Simulation summary

1. antipolar Pbca HfO2 (201) slab in vacuum (7 cation layers), indices in the a, b, c = 10.0, 5.2, 5.0 Å setting, adsorbate-free: r2SCAN+rVV10 (remark: this method missed its lab check) (d_1,2 − d_bulk)/d_bulk for cation planes numbered from the surface (mean over both sides of the slab) -4.8 %, (d_2,3 − d_bulk)/d_bulk for cation planes numbered from the surface (mean over both sides of the slab) -1.0 %, (d_3,4 − d_bulk)/d_bulk for cation planes numbered from the surface (mean over both sides of the slab) -0.2 %
2. polar o-phase (Pca21) ZrO2 (010) film with 4 layers of metal ions and vacuum on both sides, polar axis ∥ c, adsorbate-free: r2SCAN+rVV10 (remark: this method missed its lab check) (d_1,2 − d_bulk)/d_bulk for cation planes numbered from the surface (mean over both sides of the slab) -3.9 %, (d_2,3 − d_bulk)/d_bulk for cation planes numbered from the surface (mean over both sides of the slab) 0.6 %
3. a free-standing (110) film of 4 cation layers cut from tetragonal (P42/nmc) Hf0.5Zr0.5O2, indexed on a 3.6 × 3.6 × 5.2 Å cell, Hf and Zr in alternate planes, in-plane lattice relaxed, with areas as cut, bare, held to its symmetry: r2SCAN+rVV10 (remark: this method missed its lab check; keeps its phase only while its symmetry is held) (d_1,2 − d_bulk)/d_bulk for cation planes numbered from the surface (mean over both sides of the slab) 4.0 %, (d_2,3 − d_bulk)/d_bulk for cation planes numbered from the surface (mean over both sides of the slab) 1.9 %